First-principles data

Pd2RhTe6 (space group C2/m)
functional: r²SCAN+rVV10
reflectance at 450 nm: 56 %
reflectance at 550 nm: 55 %
reflectance at 633 nm: 54 %
reflectance at 650 nm: 54 %

YMo<sub>2</sub>Ga<sub>2</sub> (space group I4/mmm, #139)
functional: r²SCAN
reflectance at 450 nm: 58 %
reflectance at 550 nm: 59 %
reflectance at 633 nm: 54 %
reflectance at 650 nm: 54 %

Sc2Ru12Si7 (space group P-6)
functional: r²SCAN
reflectance at 450 nm: 55 %
reflectance at 550 nm: 57 %
reflectance at 633 nm: 56 %
reflectance at 650 nm: 56 %

Mg<sub>5</sub>Zn<sub>4</sub> (space group P6<sub>3</sub>/mcm, #193)
functional: r²SCAN
reflectance at 450 nm: 86 %
reflectance at 550 nm: 86 %
reflectance at 633 nm: 87 %
reflectance at 650 nm: 87 %

Y<sub>3</sub>Ru<sub>2</sub> (space group P6<sub>3</sub>/m, #176)
functional: r²SCAN
reflectance at 450 nm: 57 %
reflectance at 550 nm: 54 %
reflectance at 633 nm: 57 %
reflectance at 650 nm: 57 %

Ca<sub>3</sub>Y<sub>5</sub> (space group P4/mmm, #123)
functional: r²SCAN
reflectance at 450 nm: 50 %
reflectance at 550 nm: 54 %
reflectance at 633 nm: 58 %
reflectance at 650 nm: 59 %

VWCr<sub>2</sub> (space group F-43m, #216)
functional: r²SCAN
reflectance at 450 nm: 58 %
reflectance at 550 nm: 57 %
reflectance at 633 nm: 58 %
reflectance at 650 nm: 59 %

TiCo<sub>6</sub>P<sub>4</sub> (space group P-6m2, #187)
functional: r²SCAN
reflectance at 450 nm: 51 %
reflectance at 550 nm: 54 %
reflectance at 633 nm: 54 %
reflectance at 650 nm: 54 %

HfZr<sub>8</sub> (space group P6/mmm, #191)
functional: r²SCAN
reflectance at 450 nm: 58 %
reflectance at 550 nm: 57 %
reflectance at 633 nm: 55 %
reflectance at 650 nm: 55 %

NaAlSi (space group P4/nmm, #129)
functional: r²SCAN
reflectance at 450 nm: 51 %
reflectance at 550 nm: 42 %
reflectance at 633 nm: 38 %
reflectance at 650 nm: 37 %

Zr8Cu (space group I4/mmm)
functional: r²SCAN
reflectance at 450 nm: 55 %
reflectance at 550 nm: 54 %
reflectance at 633 nm: 62 %
reflectance at 650 nm: 64 %

Cu<sub>8</sub>Au<sub>2</sub>Ge (space group C2/m, #12)
functional: r²SCAN
reflectance at 450 nm: 60 %
reflectance at 550 nm: 67 %
reflectance at 633 nm: 70 %
reflectance at 650 nm: 71 %